{"formula": "gaseous MnCl(CO)2", "case": "name: dicarbonylchloromanganese", "xc": "B2GP-PLYP-D3(BJ)//ωB97X-D3(BJ)", "remark": "not checked against measurements; a ground state's spin is unsure; spin-contaminated", "anion VDE [eV]": 2.06}
{"formula": "gaseous RhCp(NH3)", "case": "name: ammine(cyclopentadienyl)rhodium", "xc": "PBE0-D3(BJ)//ωB97X-D3(BJ)", "remark": "not checked against measurements; the ion is at best metastable", "E(neutral) − E(anion) at the rearranged anion geometry [eV]": 0.58}
{"formula": "gaseous WF3Cl", "case": "name: chlorotrifluorotungsten", "xc": "B2GP-PLYP-D3(BJ)//ωB97X-D3(BJ)", "remark": "not checked against measurements", "anion VDE [eV]": 2.70}
{"formula": "gaseous HfF2(OH)2", "case": "name: difluorodihydroxohafnium", "xc": "ωB97M-V//ωB97X-D3(BJ)", "remark": "not checked against measurements; the ion is at best metastable", "anion VDE [eV]": 1.55}
{"formula": "gaseous Ta(OH)", "case": "name: hydroxotantalum", "xc": "CCSD(T)//ωB97X-D3(BJ)", "remark": "not checked against measurements", "anion VDE [eV]": 0.47}
{"formula": "gaseous CH2FCl", "case": "name: chlorofluoromethane", "xc": "CCSD(T)//ωB97X-D3(BJ)", "remark": "not checked against measurements; not a one-electron transition, so may not be a spectrum's first strong band", "VDE (fragmented anion, loosely held together) [eV]": 3.91}
{"formula": "gaseous RhI3", "case": "name: rhodium triiodide", "xc": "CCSD(T)//ωB97X-D3(BJ)", "remark": "not checked against measurements; a ground state's spin is unsure; not a one-electron transition, so may not be a spectrum's first strong band; probably a little low, as the bonds to iodine come out too short", "anion VDE [eV]": 4.14}
{"formula": "gaseous SeH(iPr)", "case": "name: hydrido(isopropyl)selenium", "xc": "CCSD(T)//ωB97X-D3(BJ)", "remark": "not checked against measurements; not a one-electron transition, so may not be a spectrum's first strong band; the ion is at best metastable", "VDE (fragmented anion, loosely held together) [eV]": 2.31}
{"formula": "gaseous GeH2MeCl", "case": "name: chloro(methyl)germane", "xc": "r2SCAN-D4//ωB97X-D3(BJ)", "remark": "not checked against measurements; the ion is at best metastable", "anion VDE [eV]": 2.12}
{"formula": "gaseous PtOCl", "case": "name: chlorooxoplatinum", "xc": "ωB97M-V//ωB97X-D3(BJ)", "remark": "not checked against measurements", "anion VDE [eV]": 3.69}
{"formula": "gaseous HfCl(OMe)3", "case": "name: chlorotrimethoxohafnium", "xc": "B2GP-PLYP-D3(BJ)//ωB97X-D3(BJ)", "remark": "not checked against measurements; the ion is at best metastable", "anion VDE [eV]": 1.60}
{"formula": "gaseous FeF(CO)2", "case": "name: dicarbonylfluoroiron", "xc": "B2GP-PLYP-D3(BJ)//ωB97X-D3(BJ)", "remark": "not checked against measurements; spin-contaminated", "anion VDE [eV]": 2.22}
{"formula": "gaseous CoI(CO)3", "case": "name: tricarbonyliodocobalt", "xc": "r2SCAN-D4//ωB97X-D3(BJ)", "remark": "not checked against measurements; probably a little low, as the bonds to iodine come out too short", "anion VDE [eV]": 2.78}
{"formula": "gaseous FeI2(CO)3", "case": "name: tricarbonyldiiodoiron", "xc": "B2GP-PLYP-D3(BJ)//ωB97X-D3(BJ)", "remark": "not checked against measurements; the double hybrid and the other functionals disagree; probably a little low, as the bonds to iodine come out too short", "anion VDE [eV]": 4.45}
{"formula": "gaseous WF2(OH)", "case": "name: difluoro(hydroxo)tungsten", "xc": "CCSD(T)//ωB97X-D3(BJ)", "remark": "not checked against measurements", "anion VDE [eV]": 1.28}
{"formula": "gaseous WF2(NH2)", "case": "name: amidodifluorotungsten", "xc": "B2GP-PLYP-D3(BJ)//ωB97X-D3(BJ)", "remark": "not checked against measurements; spin-contaminated", "anion VDE [eV]": 0.92}